Calculated properties

AgCr5S8 (silver chromium sulfide) (P2_1/m, No. 11) was studied in HSE06, where its calculated band gap E_g equals 1.3 eV.
RbScF4 (rubidium scandium fluoride) (Cmcm, No. 63) was studied in HSE06, where its calculated band gap E_g equals 8.5 eV.
Within r2SCAN, La2Au4ZnAl3 intermetallic (P-4m2, No. 115) is found to have a calculated band gap E_g of 0.0 eV.
Within HSE06, PtAu2Sn2Bi2 intermetallic (C2/m, No. 12) is found to have a calculated band gap E_g of 0.0 eV.
Ag4Au2Sn3 (C2/m) was studied in r2SCAN, where its calculated band gap E_g equals 0.0 eV.
Ba2InAlSe5 (barium indium aluminum selenide) (Cmc2_1, No. 36) was studied in r²SCAN+rVV10, where its calculated band gap E_g equals 1.6 eV.
Within r2SCAN, Hf4Fe2In5 intermetallic (P2/m, No. 10) is found to have a calculated band gap E_g of 0.0 eV.
Within r2SCAN, Fe2PdPt6 intermetallic (C2/m, No. 12) is found to have a calculated band gap E_g of 0.0 eV.
Within r2SCAN, CuMnSeS (R3m, No. 160) is found to have a calculated band gap E_g of 0.0 eV.
Within r2SCAN, Zr3Fe4Si4 (Immm) is found to have a calculated band gap E_g of 0.0 eV.
BaMg(CO3)2 (R-3c, No. 167) was studied in GW (G₀W₀@r²SCAN), where its calculated band gap E_g equals 7.9 eV.
C4H7N3O3 (P21/c) was studied in HSE06, where its calculated band gap E_g equals 5.3 eV.